First-principles data

Q: What does RPBE at r2SCAN's lattice give for a nitrogen atom occupying a carbon lattice site complexed with a silicon-on-carbon antisite defect in 4H-SiC (4H, q = -1, Cs symmetry) (remark: the structure may be metastable in r2SCAN; may depend on the cell's size and k-points)?
A: The ⟨d(N–Si)⟩ over 2 Si neighbors of the defect N is 1.814 Å.